First-principles data

* ferruccite (NaBF4) [Cmcm], electrons: r²SCAN+SOC Seebeck coefficient at 900 K and a carrier concentration of 1e+18 cm⁻³ -577 uV/K, Seebeck coefficient at 900 K and a carrier concentration of 1e+19 cm⁻³ -380 uV/K, Seebeck coefficient at 900 K and a carrier concentration of 1e+20 cm⁻³ -191 uV/K
* Ca2Pt3O8 [R-3m], electrons: r²SCAN+SOC Seebeck coefficient at 900 K and a carrier concentration of 1e+18 cm⁻³ -780 uV/K, Seebeck coefficient at 900 K and a carrier concentration of 1e+19 cm⁻³ -588 uV/K, Seebeck coefficient at 900 K and a carrier concentration of 1e+20 cm⁻³ -389 uV/K, Seebeck coefficient at 900 K and a carrier concentration of 1e+21 cm⁻³ -188 uV/K
* BaZrF6 [P21/c], electrons: HSE06+SOC (remark: The electrons are so heavy that they may hop rather than move in bands, which the calculation assumes) Seebeck coefficient at 900 K and a carrier concentration of 1e+18 cm⁻³ -820 uV/K, Seebeck coefficient at 900 K and a carrier concentration of 1e+19 cm⁻³ -622 uV/K, Seebeck coefficient at 900 K and a carrier concentration of 1e+20 cm⁻³ -424 uV/K, Seebeck coefficient at 900 K and a carrier concentration of 1e+21 cm⁻³ -226 uV/K
* orthorhombic Mo₃O₁₂Sc₂, CB electrons: r²SCAN+SOC Seebeck coefficient at 900 K and a carrier concentration of 1e+18 cm⁻³ -735 uV/K, Seebeck coefficient at 900 K and a carrier concentration of 1e+19 cm⁻³ -537 uV/K, Seebeck coefficient at 900 K and a carrier concentration of 1e+20 cm⁻³ -339 uV/K, Seebeck coefficient at 900 K and a carrier concentration of 1e+21 cm⁻³ -148 uV/K
* LiS₂Sb [C2/c, #15], CB electrons: HSE06+SOC Seebeck coefficient at 900 K and a carrier concentration of 1e+18 cm⁻³ -617 uV/K, Seebeck coefficient at 900 K and a carrier concentration of 1e+19 cm⁻³ -476 uV/K, Seebeck coefficient at 900 K and a carrier concentration of 1e+20 cm⁻³ -281 uV/K, Seebeck coefficient at 900 K and a carrier concentration of 1e+21 cm⁻³ -107 uV/K
* B1 HoP, CB electrons: r²SCAN+SOC (remark: The undoped crystal's own electrons and holes change the coefficient by 10 μV/K or more up to 10²⁰ per cm³ at 300 K, up to 10²⁰ at 600 K and up to 10²¹ at 900 K, and the second set's often at heavier doping and lower temperature too. Those values hang on the overlap, and on giving electrons and holes the same relaxation time. r2SCAN can close a real gap. In the DFT code and without spin-orbit coupling, HSE06 gives these bands no gap) Seebeck coefficient at 900 K and a carrier concentration of 1e+18 cm⁻³ -13 uV/K, Seebeck coefficient at 900 K and a carrier concentration of 1e+19 cm⁻³ -13 uV/K, Seebeck coefficient at 900 K and a carrier concentration of 1e+20 cm⁻³ -17 uV/K, Seebeck coefficient at 900 K and a carrier concentration of 1e+21 cm⁻³ -37 uV/K
* HgGeS [Pmmn], holes: r²SCAN+SOC (remark: The undoped crystal's own electrons and holes change the coefficient by 10 μV/K or more up to 10²⁰ per cm³ at 300 K, up to 10²⁰ at 600 K and up to 10²⁰ at 900 K, and the second set's often at heavier doping and lower temperature too. Those values, of which some even have their sign reversed, hang on the overlap, and on giving electrons and holes the same relaxation time. r2SCAN can close a real gap. HSE06 gives these bands no gap) Seebeck coefficient at 900 K and a carrier concentration of 1e+18 cm⁻³ -23 uV/K, Seebeck coefficient at 900 K and a carrier concentration of 1e+19 cm⁻³ -21 uV/K, Seebeck coefficient at 900 K and a carrier concentration of 1e+20 cm⁻³ -3 uV/K, Seebeck coefficient at 900 K and a carrier concentration of 1e+21 cm⁻³ 52 uV/K
* beta-B₂HfO₅, CB electrons: r²SCAN+SOC Seebeck coefficient at 900 K and a carrier concentration of 1e+18 cm⁻³ -782 uV/K, Seebeck coefficient at 900 K and a carrier concentration of 1e+19 cm⁻³ -584 uV/K, Seebeck coefficient at 900 K and a carrier concentration of 1e+20 cm⁻³ -387 uV/K, Seebeck coefficient at 900 K and a carrier concentration of 1e+21 cm⁻³ -197 uV/K
* Ga₂Se₃ [I4₁md, #109], mobile holes (h⁺): HSE06+SOC Seebeck coefficient at 900 K and a carrier concentration of 1e+18 cm⁻³ 668 uV/K, Seebeck coefficient at 900 K and a carrier concentration of 1e+19 cm⁻³ 471 uV/K, Seebeck coefficient at 900 K and a carrier concentration of 1e+20 cm⁻³ 283 uV/K, Seebeck coefficient at 900 K and a carrier concentration of 1e+21 cm⁻³ 126 uV/K
* BaSrMgP2 [Cmc21], electrons: r²SCAN+SOC Seebeck coefficient at 900 K and a carrier concentration of 1e+18 cm⁻³ -640 uV/K, Seebeck coefficient at 900 K and a carrier concentration of 1e+19 cm⁻³ -444 uV/K, Seebeck coefficient at 900 K and a carrier concentration of 1e+20 cm⁻³ -259 uV/K, Seebeck coefficient at 900 K and a carrier concentration of 1e+21 cm⁻³ -116 uV/K
* HfO₃Sr [Cmcm, #63], mobile holes (h⁺): HSE06+SOC Seebeck coefficient at 900 K and a carrier concentration of 1e+18 cm⁻³ 861 uV/K, Seebeck coefficient at 900 K and a carrier concentration of 1e+19 cm⁻³ 662 uV/K, Seebeck coefficient at 900 K and a carrier concentration of 1e+20 cm⁻³ 464 uV/K, Seebeck coefficient at 900 K and a carrier concentration of 1e+21 cm⁻³ 271 uV/K
* SrCl₂·6H₂O [P321, #150], mobile holes (h⁺): r²SCAN+SOC Seebeck coefficient at 900 K and a carrier concentration of 1e+18 cm⁻³ 795 uV/K, Seebeck coefficient at 900 K and a carrier concentration of 1e+19 cm⁻³ 596 uV/K, Seebeck coefficient at 900 K and a carrier concentration of 1e+20 cm⁻³ 398 uV/K, Seebeck coefficient at 900 K and a carrier concentration of 1e+21 cm⁻³ 200 uV/K
* orthorhombic Ba₂O₄Si [Pnma, #62], CB electrons: r²SCAN+SOC Seebeck coefficient at 900 K and a carrier concentration of 1e+18 cm⁻³ -638 uV/K, Seebeck coefficient at 900 K and a carrier concentration of 1e+19 cm⁻³ -442 uV/K, Seebeck coefficient at 900 K and a carrier concentration of 1e+20 cm⁻³ -258 uV/K, Seebeck coefficient at 900 K and a carrier concentration of 1e+21 cm⁻³ -140 uV/K
* orthorhombic AgO₃Ta, CB electrons: r²SCAN+SOC Seebeck coefficient at 900 K and a carrier concentration of 1e+18 cm⁻³ -724 uV/K, Seebeck coefficient at 900 K and a carrier concentration of 1e+19 cm⁻³ -526 uV/K, Seebeck coefficient at 900 K and a carrier concentration of 1e+20 cm⁻³ -331 uV/K, Seebeck coefficient at 900 K and a carrier concentration of 1e+21 cm⁻³ -148 uV/K
* SSeSn₂ [Pmn2₁, #31], mobile holes (h⁺): HSE06+SOC Seebeck coefficient at 900 K and a carrier concentration of 1e+18 cm⁻³ 577 uV/K, Seebeck coefficient at 900 K and a carrier concentration of 1e+19 cm⁻³ 416 uV/K, Seebeck coefficient at 900 K and a carrier concentration of 1e+20 cm⁻³ 223 uV/K, Seebeck coefficient at 900 K and a carrier concentration of 1e+21 cm⁻³ 80 uV/K
* CuPbTb [P6₃mc, #186], CB electrons: HSE06 Seebeck coefficient at 900 K and a carrier concentration of 1e+18 cm⁻³ -26 uV/K, Seebeck coefficient at 900 K and a carrier concentration of 1e+19 cm⁻³ -26 uV/K, Seebeck coefficient at 900 K and a carrier concentration of 1e+20 cm⁻³ -28 uV/K, Seebeck coefficient at 900 K and a carrier concentration of 1e+21 cm⁻³ -32 uV/K